We ran DFT-PBEsol on Hf₄NiSn (space group P4/mcc, no. 124) and found that its E_f is -0.3 eV atom⁻¹.
When TiWP₂ (space group P-3m1, no. 164) is calculated with TM (remark: doubtful: it includes the strain energy of another functional's geometry), the E_f is -0.8 eV atom⁻¹.
When a substitutional Na impurity at the Sr site in RaSrBr₄ (space group R-3m, no. 166) (1/4 substitution) is calculated with PBE0, the theoretical largest eigenvalue gap in the neighborhood of the Fermi level is 4.803 eV, the total magnetization of the cell is 1 μ_B and the maximum spin magnetic moment on a single atom is 0.085 μ_B.
When Sb substituting for Si in Na4MgSi2Se6 (space group C2) (1 in 4) is calculated with DFT-r2SCAN (remark: doubtful), the ΔE_sub is 2.2 eV.